{"compound": "CoNi2RuSi8", "space_group": "R-3m, #166", "method": "GFN1-xTB (tight binding)", "cell volume per atom [Å^3/atom]": 14.9}
{"compound": "CdHgZn2Te4", "space_group": "Pm", "method": "TASK", "hole effective mass (harmonic mean over directions) [m0]": 0.259}
{"compound": "Be4HgS2Te3", "space_group": "R3m, #160", "method": "GGA-PBEsol", "formation energy [eV per atom]": -0.39}
{"compound": "vacancy-ordered double perovskite Br6Rb2Se", "system": "at 8 GPa", "method": "mTASK", "electron effective mass m* [m0]": 0.28}
{"compound": "Pt5Cu", "space_group": "Cmmm", "method": "SevenNet-l3i5 (machine-learned potential)", "remark": "without LO-TO splitting", "ω_max(Γ) [cm^-1]": 160}
{"compound": "C6H3Cl3", "space_group": "C2/c, #15", "method": "HSE06+D3", "calculated E_g^dir [eV]": 4.862}
{"compound": "Ge2TeS3", "space_group": "C2", "method": "HSE", "cell volume per atom [Å^3/atom]": 27.7}
{"compound": "AgS2Sc", "space_group": "P3m1, #156", "method": "GGA-PBEsol", "formation energy [eV per atom]": -1.26}